Calculated properties

Crystal & Symmetry & measured & Functional & Remark & Result \\
\hline
Ni2GaO2(BO3) ludwigite(101) surface & - & - & r²SCAN+U & - & surface energy 1.38 J/m² \\
fcc Au(111)/perovskite SrBiO3(011) interface & - & - & r²SCAN+rVV10 & - & shortest nearest-neighbour distance across the interface 2.23 Å; interface dipole potential step ΔV 1.64 eV \\
tetragonal NbP(101)/orthorhombic BaPbO3(001) interface & - & - & r²SCAN+rVV10 & this method failed a lab check: work of separation & separation work 4.24 J/m² \\
fcc Au(111)/β′-TaRu(110) interface & - & - & r²SCAN+rVV10 & - & separation work 3.44 J/m²; shortest nearest-neighbour distance across the interface 2.67 Å; contact potential Vc 0.465 eV \\
tetragonal Mo5Si3(110)/monoclinic NdCuS2(001) interface & - & - & r²SCAN+rVV10 & - & shortest nearest-neighbour distance across the interface 2.42 Å; interface dipole potential step ΔV 0.239 eV \\
hexagonal InGaO3(11-20)/cubic AgBr(100) interface & - & - & r²SCAN+rVV10 with HSE06 band edges & - & valence band offset (InGaO3 relative to AgBr) -1.26 eV; conduction band offset (InGaO3 relative to AgBr) 0.0933 eV \\
tetragonal HfO2(100)/TiO2(112) (I41/amd) interface & - & - & r²SCAN+rVV10 with HSE06 band edges & - & valence band offset (HfO2 relative to TiO2) 0.569 eV; conduction band offset (HfO2 relative to TiO2) 3.28 eV \\
Ag(001) on Al2O3(0001) (corundum structure) & - & Ag on Al2O3 (α): work of adhesion 0.435 J/m² (solid metal, hydrogen atmosphere, high temperature, contact angle) & r²SCAN+rVV10 & this method failed a lab check: a work of adhesion's change between two substrates & ideal work of separation (W_sep) 0.960 J/m²; effective work of adhesion min(W_sep, 2γ_metal) 0.964 J/m²; contact angle 105 ° \\
C49 ZrSi2(021)/monoclinic SrGa4O7(110) interface & - & - & r²SCAN+rVV10 & - & shortest nearest-neighbour distance across the interface 1.72 Å; interface dipole potential step ΔV 1.57 eV \\
Cmcm ZrSi2(010) on P4/mmm TlAlF4(001) & - & - & r²SCAN+rVV10 & - & shortest nearest-neighbour distance across the interface 2.56 Å; interface dipole potential step ΔV 2.24 eV \\
Fm-3m YH2(111) on Pnma SnS(100) & - & - & r²SCAN+rVV10 & - & shortest nearest-neighbour distance across the interface 2.51 Å; interface dipole potential step ΔV -0.541 eV \\
Sc in the Cu matrix (T = 600 K) & - & - & r2SCAN meta-GGA & - & ΔG_seg (bulk → GB) -0.830 eV; E_seg at the most stable site -0.983 eV; misfit volume ΔV 9.34 Å³ \\
B2 HoMg(110)/cubic BP(110) interface & - & - & r²SCAN+rVV10 & this method failed a lab check: work of separation & separation work 2.96 J/m² \\
fcc Pt(111)/MAX-phase Ti2GaN(0001) interface & - & - & r²SCAN+rVV10 & - & separation work 6.55 J/m²; shortest nearest-neighbour distance across the interface 2.40 Å; contact potential Vc 0.873 eV \\
cubic RbI(100)/monoclinic ZnWO4(110) interface & - & - & r²SCAN+rVV10 with HSE06 band edges & - & valence band offset (RbI relative to ZnWO4) 1.56 eV; conduction band offset (RbI relative to ZnWO4) 1.82 eV \\
Sc6SeO12 & R-3 & - & r2SCAN meta-GGA & - & shear modulus 87 GPa; E-modulus 225 GPa \\
perovskite Ti3AlN(100)/tetragonal WSi2(001) interface & - & - & r²SCAN+rVV10 & - & separation work 3.57 J/m²; shortest nearest-neighbour distance across the interface 2.41 Å; contact potential Vc -0.394 eV \\
V in the Al matrix (T = 600 K) & - & - & r2SCAN meta-GGA & - & ΔG_seg (bulk → GB) -0.213 eV; E_seg at the most stable site -0.367 eV; misfit volume ΔV -3.06 Å³ \\
trigonal La2O3(01-11)/monoclinic Bi2O3(010) interface & - & - & r²SCAN+rVV10 & - & separation work 0.622 J/m²; shortest nearest-neighbour distance across the interface 2.27 Å; interface dipole potential step ΔV -0.343 eV \\
hexagonal Mg(10-11)/orthorhombic BaAu2P4(011) interface & - & - & r²SCAN+rVV10 & this method failed a lab check: work of separation & separation work 1.64 J/m² \\
HfO2(010) (Pbca)/tetragonal SrCu2O2(100) interface & - & - & r²SCAN+rVV10 with HSE06 band edges & - & valence band offset (HfO2 relative to SrCu2O2) -1.60 eV; conduction band offset (HfO2 relative to SrCu2O2) 1.32 eV \\
Pnma SrGd2O4(001) on Pca21 HfO2(110) & - & - & r²SCAN+rVV10 & - & separation work 2.13 J/m²; shortest nearest-neighbour distance across the interface 2.01 Å; interface dipole potential step ΔV -0.460 eV \\
Pmmn Cu3Al(001) on P4/nmm AgLaOS(001), fit 2 & - & - & r²SCAN+rVV10 & this method failed a lab check: work of separation & separation work 1.80 J/m² \\
Mo2C on InP(001) & - & - & r2SCAN meta-GGA & - & interface energy 1.17 J/m² \\